C (Fd-3m), Co on C's site, charge +1, no free-carrier scattering; r²SCAN + T-matrix and Boltzmann transport (remark: this method missed its lab check on dopants that give free carriers); lattice contribution to the thermal conductivity at room temperature with 1 × 10¹⁷ defects per cm³ 2320 W/m-K; k_L (300 K, defect conc. 1e18 cm⁻³) 2180 W/m-K; κ_L at room temperature with 1 × 10¹⁹ defects/cm³ 1590 W/m-K; 300 K lattice thermal conductivity at a defect density of 1E20 cm-3 631 W/m-K
Ni₄YB (No. 191), r2SCAN-optimized geometry; r²SCAN+SOC + Boltzmann transport with a constant mean free path (remark: the same calculation in r2SCAN missed its lab check; a component's sign depends on the scattering that is assumed; so anisotropic that a polycrystal's value can lie far from the mean); ordinary R_H (B ∥ a, B → 0, 295 K) 0.894 ×10⁻¹⁰ m³/C; 295 K low-field ordinary Hall coefficient (B along c, electrons negative, holes positive) -0.570 ×10⁻¹⁰ m³/C; ordinary Hall coefficient R_0 in the weak-field limit at 295 K, averaged over directions (negative for electron-like carriers) 0.406 ×10⁻¹⁰ m³/C
fluorite CoSi2(110) with one adsorbed C atom per cell, 120 Å² surface cell; DFT-r2SCAN (remark: not checked against measurements; the bare face reconstructs in this cell); share of surface-reflected electrons that conserve k∥ 0.42; fraction of electrons reflected into a different band 0.46
gas-phase WH₂F₄ fragmenting into WH₂F₃ and atomic fluorine; CCSD(T)//ωB97X-D3(BJ) (remark: not checked against measurements); BDE(0 K) 4.83 eV
gaseous WO(NMe2)2, name: bis(dimethylamido)oxotungsten; binary-encounter-Bethe (BEB) theory on Hartree-Fock orbitals with an ωB97M-V threshold (remark: not checked against measurements; Hartree-Fock's electronic state may differ from DFT's); total cross section for ionization by electron impact at 8 eV 0.534 Å²; total cross section for ionization by electron impact at 10 eV 1.21 Å²; total cross section for ionization by electron impact at 12 eV 2.12 Å²; total cross section for ionization by electron impact at 15 eV 3.82 Å²; total cross section for ionization by electron impact at 20 eV 8.03 Å²; total cross section for ionization by electron impact at 30 eV 14.6 Å²
a free-standing (001) film of 6 cation layers cut from θ (C2/m) Al2O3, indexed on a 11.8 × 2.9 × 5.6 Å cell, at +2% biaxial strain, bare; one-shot HSE06 on r²SCAN+rVV10 orbitals and geometries (remark: not checked against measurements); surface energy σ (mean of both faces, relative to the equally strained crystal) 1.65 J/m2; energy relative to the bulk α (corundum, R-3c) phase without strain 369.2 meV per cation; energy of the equally strained crystal that it was cut from relative to the bulk α (corundum, R-3c) phase without strain 64.9 meV per cation
C₃H₃N₂⁻ binding to [Bi(H₂O)₈]³⁺ in water to give [Bi(C₃H₄N₂)(OH)(H₂O)₄]²⁺ with release of 3 H₂O, ligand, in any protonation state: pyrazole; DLPNO-CCSD(T)/CBS//B3LYP-D4 plus ωB97M-V/SMD solvation with no outer waters (remark: the same calculation in ωB97M-V/SMD missed its lab check; the method's mean absolute error on like measurements is 9.5 log units); log10 of the complex formation constant at 25 °C 25.4
baddeleyite-type HfO₂, complex of the H interstitial and N at the O position, 3-fold Hf-coordinated O site, mean distance 2.08 Å, total magnetic moment 1 μB for q = +3 and 0 μB for q = +2, metastable configuration for q = +2; DFT-HSE06 (remark: one charge is never the lowest (negative U); it has rearranged away from the named sites; the pair isn't bound at some charges; the host also self-traps holes; from an extrapolated curve; such barriers missed their lab check, and real ones can be far lower); classical activation energy for hole capture at charge +2, from the CC diagram 0.01 eV
AlRh (No. 221), substrate-free layer, 4 nm thick, parallel to the (110) plane, at 300 K, for charge transport in the [001] direction in a slab of 19 atomic planes; PBEsol on rescaled r²SCAN geometries (remark: not checked against measurements); G_ball/W (ΔE_F = -0.2 eV) 22.6 G₀/nm; G_ball/W (ΔE_F = -0.1 eV) 24.0 G₀/nm; G_ball/W (ΔE_F = +0.1 eV) 26.7 G₀/nm; G_ball/W (ΔE_F = +0.2 eV) 30.7 G₀/nm
Si0.5Ge0.5(100)-(2×1), with one H on each dimer atom, reaction Ge-H* + Ge2H6 → Ge-GeH2(GeH3)* + H2, 1.22 nm² cell, gas at 10 Pa; transition-state theory on rev-vdW-DF2//r²SCAN+rVV10 (remark: this method missed its lab check on sticking probabilities; a lower path may exist; one random arrangement of the alloy); activation energy of the reaction from the adsorbed state, from the local Arrhenius slope at 250 °C 1.69 eV; log10 k_fwd (k_fwd in s⁻¹, adsorbed reactant) at 250 °C -3.9; lg(k_rev/s⁻¹), T = 250 °C -9.8; base-10 logarithm of the reactive sticking coefficient, 250 °C -17.5
HexSH adsorbed on Si(100)-(2×1), with one H on each dimer atom, 0.85 intact molecules per nm²; r²SCAN+rVV10; closest-contact distance between adsorbate S and surface H atoms not bonded to each other 2.75 Å
bare Rh(111), N atom (in C2CoNO3; bonded to O and Co) of reacted Co(CO)3(NO) (split into C2CoNO3 (on Rh) and CO (on Rh)), coverage 1.01 per nm²; r²SCAN ΔSCF on r²SCAN+rVV10 geometries (remark: its lab check passed, but had no case like this; other products may be lower); N 1s core-level binding energy relative to E_F (calibrated against one experimental peak) 400.14 eV
amorphous In-Ga-Zn-O (In:Ga:Zn = 1:4:1), In atom (with a share of the trapped electrons; neighbours O at 2.10, 2.14, 2.21 and 2.57 Å; nearest metal Ga at 2.67 Å; 1.56 Å from the defect) at an O vacancy holding one H (charge -1; as H on metal; the missing O was bonded to 1 In and 2 Ga; nearest metals Ga at 1.5 Å, In at 1.6 Å, Ga at 2.3 Å, Ga at 3.3 Å and Zn at 3.6 Å); DFT-r2SCAN (remark: not checked against measurements; a learned potential made the glass; metals trap two of the electrons, and in HSE06 such forms are almost never as stable as charge +1; without the cell's charged background, about 0.2 eV higher per unit of positive charge; with the core hole its sign may differ); initial-state In 1s core-level binding energy shift relative to the In average in the defect-free film 0.14 eV; initial-state indium 1s core-electron binding energy minus that of the same atom without the defect -0.06 eV
fcc Cu Σ5 (001) twist grain boundary containing Cl, one solute per 0.64 nm² of boundary area; DFT-PBEsol (remark: only its sign in r2SCAN was checked against measurements); Rice-Wang strengthening energy per solute atom (positive = strengthening, negative = embrittling), solute in its most stable site on either fracture surface -2.96 eV
amorphous SiO2 with 4.1 OH per nm², etch step (*O)2SiF(OH) + HF(g) + H2O(g) → (*O)SiF2(OH) + *OH + H2O(g) (HF breaking the Si-O back bond, with H2O as the proton's relay), at a site where one Si atom starts bonded to F at 1.59, O at 1.59, O at 1.61, O at 1.63 Å, 1.45 nm² cell; ωB97M-V//r²SCAN+rVV10 (remark: not checked against measurements; one patch of a glass that a learned potential made; one site of one small amorphous model; the reference surface relaxed to a lower form; the surface is metastable, as it has a lower form); initial-state coadsorption energy E_coads for both molecules (negative values indicate binding) -1.20 eV; energy of the separated products relative to the separated reactants -0.38 eV; reaction energy from the separated reactants to the separated products, at the best site found -0.69 eV; energy of reaction from the isolated reactants to the adsorbed products, without desorption -1.03 eV
BH₂N(CH₃)₂(a) → BHN(CH₃)₂(a) + H(a) on the W(110) facet; optB88-vdW//rev-vdW-DF2 (remark: not checked against measurements); energy change of the surface reaction, each species adsorbed on its own 0.03 eV